DFT results

formula & system & method & remark & bulk-referenced out-of-plane strain between cation planes 1 and 2 (labeled from the higher-vacuum-level side) [%] & bulk-referenced out-of-plane strain between cation planes 2 and 3 (labeled from the higher-vacuum-level side) [%] & bulk-referenced out-of-plane strain between cation planes 3 and 4 (labeled from the higher-vacuum-level side) [%] & bulk-referenced out-of-plane strain between cation planes 4 and 5 (labeled from the higher-vacuum-level side) [%] \\
\hline
vacuum-separated HfO$_2$ (011) slab containing 5 cation layers and constructed from the monoclinic structure (space group P21/c) & adsorbate-free & r2SCAN+rVV10 & this method missed its lab check & -2.9 & -1.5 & 5.5 & -17.0 \\